Calculated properties

According to r2SCAN, ZnGa3As4 (space group I-42m) has an atomic volume of 22.6 A^3/atom.
At the r²SCAN+rVV10 level, AlTiN2 (space group P4/nmm) shows an optical transmission window width above the lowest-energy plasmon of 0.00 eV, a hyperbolic window width ΔE of 1.80 eV, a C*ab of 30, a perceptual lightness L* of 64, a CIELAB red–green component of 24 and a b* value of 18.
According to r2SCAN, Ba5Rh2Pd2Ge4H5F (space group I-4m2) has a majority-minus-minority spin polarisation of the current of 0.00 %, a smallest principal plasma frequency of 0.04 eV, a maximum directional plasma frequency ωp,max of 3.21 eV, an electron mean free path–resistivity product λρ_0 of 29.4 10⁻¹⁶ Ω m², a ρλ along the best axis of 19.6 10⁻¹⁶ Ω m² and a square root of the Fermi-surface average of v_F² of 3.66 10⁵ m/s.
According to r2SCAN, AgGaSnSiP4(101) (space group I-4) has a surface energy σ of 0.90 J/m^2.
According to r2SCAN, the (010) surface of MgCd2ZnSb4 (space group Pc) has a surface energy σ of 0.39 J/m^2.
According to r2SCAN, Ti3Nb2C3N2 (space group R3m) has an atomic volume of 10.3 A^3/atom.
According to BEEF-vdW against the same mixture relaxed again, ErNiZnSi2 (space group I-4m2) (compare: mixture) has a formation energy from competing phases (BEEF-vdW) of 26 meV per atom.
At the r2SCAN level, TiSnO4 (space group Pnc2) shows a density ρ of 5.75 g/cc, a signed distance to the hull of all other phases (positive above) of 26 meV per atom and a cohesive energy per atom of 5.79 eV/atom.
According to r2SCAN, CaSc4B4ON2 (space group P-3m1) has a shear modulus μ of 144 GPa and a modulus of elasticity in tension of 339 GPa.
At the HSE06+D3 level, Zn2BeO3 (space group Cmc21) shows an atomic volume of 9.7 A^3/atom.
At the HSE06 with spin-orbit coupling where it matters, at 300 K level, α-germanium selenide (space group Pnma) shows an electron density-of-states effective mass (HSE06) of 0.74 m_0.
At the strained cells' stresses (r²SCAN+rVV10) level, α-germanium telluride (temperature: 300, bands: hse06, carriers: electrons, doping: 19) shows a longitudinal elastic modulus (AMSET input) of 75 GPa.